DFT results

crystal	symmetry	system	theory	remark	result	observed
trigonal ZrTi3C2Se2	P3m1	substitutional vanadium impurity at the Ti site (site 3 of 3), 8.33% V doping	DFT-LDA	-	theoretical HOMO-LUMO gap 0.000 eV	-
tetragonal FePtPdCu intermetallic	I-4m2	-	DFT (PBEsol)	-	near-Fermi-level density of states (DOS, window half-width ≈ 0.4 eV) 0.561 states/eV per atom; degree of spin polarisation around E_F -41.80 %; highest spin magnetic moment among all atomic sites 3.189 μ_B	-
rhombohedral Sn5SiN8	R-3m	-	AM05	-	atomic volume 12.4 Å³/atom	-
tetragonal Cs2CaCl2I2	I4/mmm	(100) surface plane, d_slab = 5.4 Å	PBEsol+D3(BJ)	-	surface energy γ 0.36 J/m²	-
Ca6NiSb2	P-62m	-	DFT (PBEsol)	-	ΔE_f -0.59 eV/atom	-
trigonal Hf4Pd4Te15Cl	P3m1	-	r2SCAN+rVV10	-	unit cell dimension a 7.932 Å; cell parameter along the c axis 12.38 Å	-
orthorhombic strontium lead fluoride (SrPb2F6)	Immm	neutral V_F defect (10-fold site), pure-element reservoirs, 36-atom supercell	PBEsol+D3(BJ)	doubtful: it includes the strain energy of another functional's geometry	energy of formation 5.77 eV	-
SrPd4Al8	C2/m	neutral Pd-on-Al antisite (10-fold site), 26-atom cell	r2SCAN+rVV10+SOC	-	near-Fermi-level density of states (DOS, window half-width ≈ 0.4 eV) 0.328 states/eV per atom	-
trigonal La2Ir intermetallic	P-3m1	(10-10) surface plane, d_slab = 10.9 Å	rev-vdW-DF2	-	workfunction 2.88 eV	-
rhombohedral indium aluminum phosphide (In4Al3P7)	R3m	neutral O_i defect, pure-element reservoirs, 42-atom supercell	r2SCAN+D4	-	energy of formation -2.42 eV	-
cubic vanadium nickel selenide (VNi3Se4)	P-43m	neutral Ni_V defect, pure-element reservoirs, 32-atom supercell	r2SCAN+rVV10	-	energy of formation 1.71 eV	-
orthorhombic barium strontium germanide (BaSrGe3)	Cmcm	-	DFT (PBEsol)	-	near-Fermi-level density of states (DOS, window half-width ≈ 0.2 eV) 0.529 states/eV per atom	-
trigonal lanthanum bismuth sulfide (La3Bi2S)	P-3m1	(11-20) surface plane, d_slab = 8.9 Å	r2SCAN meta-GGA	doubtful	workfunction 3.22 eV	-
orthorhombic Y4CSeS	Imma	-	DFT (PBEsol)	-	theoretical E_gap 0.00 eV	-
PtNi2 intermetallic	-	(010) slab, thickness ~11 Å, Fe replacing the outermost Ni atoms	DFT (PBEsol)	-	near-Fermi-level density of states (DOS, window half-width ≈ 0.2 eV) 1.289 states/eV per atom; degree of spin polarisation around E_F -61.36 %; highest spin magnetic moment among all atomic sites 3.136 μ_B	-
rhombohedral indium(I) sulfide	R-3m	neutral V_In defect (3-fold site), 24-atom host supercell, In-rich regime	DFT (PBEsol)	-	energy of formation 0.20 eV	-
tetragonal TaRu3IrCo3 intermetallic	P-4m2	neutral Ta_Co defect (next to 2 Co, 2 Ir, 6 Ru and 2 Ta), pure-element reservoirs, 32-atom supercell	r2SCAN meta-GGA	-	energy of formation -0.61 eV	-
trigonal cesium strontium manganese bromide (Cs2SrMnBr6)	P-3m1	-	HISS	-	highest spin magnetic moment among all atomic sites 4.710 μ_B	-
tetragonal strontium hafnate	-	-	r2SCAN meta-GGA	-	ΔE_f -3.75 eV/atom	SrHfO3 (Pnma): formation enthalpy -426.26 kcal/mol (298 K)
Cu2TeCl6	-	neutral Cu_Te defect in a sheet, pure-element reservoirs, 36-atom supercell	r2SCAN meta-GGA	-	energy of formation 0.25 eV	-
tetragonal Hf2SiGeO8	I-4m2	-	OFR2	-	hole effective mass m_h* harmonically averaged over directions 2.717 m_0; HfSiO4–HfGeO4 mixing energy (I41/amd endmembers as reference) 6.407 meV/atom	-
rhombohedral sodium silver bismuth bromide (NaAg2BiBr6)	R3	neutral H_i defect, 30-atom host supercell	HSE06 hybrid DFT	-	theoretical maximum gap around the Fermi energy 3.007 eV; theoretical HOMO-LUMO gap 0.000 eV	-
orthorhombic calcium zinc sulfide (CaZnS2)	Pmmn	-	HSE06@PBE	-	theoretical E_gap 3.31 eV	-
ZnSnSb2	I-42d	Re substituting for Zn, 1 in 8	vdW-DF-cx	doubtful: it includes the strain energy of another functional's geometry	substitutional energy 2.96 eV	-